Calculated properties

Task: estimate the DFT-LDA result for a (110) slab of SnRuMnTi (space group F-43m) (t_film = 6.5 Å).
Answer: theoretical band gap 0.00 eV

Q: What does PBEsol+D3(BJ) give for a slab cut parallel to the (001) plane of BiCuO3 (thickness ≈ 13 Å, indices referred to the ordered cell, As substituted for the outermost Bi)?
A: The theoretical band gap is 0.30 eV.

Q: What does HSE12 give for the (100) surface of Cu2InAlSe4 (space group I-42m) (14.2 Å film)?
A: The theoretical band gap is 1.45 eV.

Q: What does hybrid DFT (HSE06) give for a (010) slab of Al2ZnNiIr2Zr3 (space group Amm2) (t_film = 6.1 Å)?
A: The theoretical band gap is 0.00 eV.

Task: estimate the DFT (r2SCAN) result for a (110) slab of AlNiPdTi (space group F-43m) (t_film = 6.4 Å).
Answer: theoretical band gap 0.00 eV

Q: What does r2SCAN+rVV10 give for Nb4GeSe8 (space group C2/m)?
A: The theoretical band gap is 0.00 eV.

Q: What does DFT-LDA give for a (111) slab of cubic Sn3Y (t_film = 10.7 Å)?
A: The theoretical band gap is 0.00 eV.

Q: What does DFT-LDA give for a (101) slab of SnCoTi4 (space group P4/mcc) (t_film = 8.0 Å)?
A: The theoretical band gap is 0.00 eV.

Task: estimate the hybrid DFT (HSE06) result for a (100) slab of TiCaN2 (space group Pmmn) (t_film = 5.4 Å).
Answer: theoretical band gap 2.49 eV

Task: estimate the hybrid DFT (HSE06) result for a (10-10) slab of TiPo (space group P6_3/mmc) (t_film = 9.7 Å).
Answer: theoretical band gap 0.00 eV

Task: estimate the hybrid DFT (HSE06) result for the (110) surface of V3Ag2 (space group I4/mmm) (4.2 Å film).
Answer: theoretical band gap 0.00 eV

Q: What does DFT (r2SCAN) give for a (100) slab of FeSrB (space group P4/nmm) (t_film = 5.5 Å)?
A: The theoretical band gap is 0.00 eV.

Task: estimate the DFT (PBEsol) result for a (110) slab of V3P (space group I-4) (t_film = 13.1 Å).
Answer: theoretical band gap 0.00 eV

Q: What does hybrid DFT (HSE06) give for a (11-20) slab of Al2Ta4CN (space group P-3m1) (t_film = 7.5 Å)?
A: The theoretical band gap is 0.00 eV.

Q: What does hybrid DFT (HSE06) give for ZnCd5Se6 (space group P31m)?
A: The theoretical band gap is 1.65 eV.

Q: What does DFT (PBEsol) give for IrTi2 (space group I4/mmm)?
A: The theoretical band gap is 0.00 eV.